DFT results

r²SCAN+rVV10 predicts that the etch step (*Si)SiF3 + H2O(g) → *SiH + SiF3(OH)(g) (H2O breaking the last Si-Si back bond; once the site has reacted with 2 F2) on Si(111) surface with each topmost Si atom bonded to one F atom (1.15 nm² surface cell) (remark: an adsorbed atom starts beneath the surface; its k-points omit Γ, so the gap may be too wide; may include the relief of strain in an etched pit; other bonds change too) has a highest occupied level of the slab (after the step, with any gaseous product gone, relative to vacuum) of -6.88 eV and a lowest unoccupied level of the slab (after the step, with any gaseous product gone, relative to vacuum) of -5.41 eV.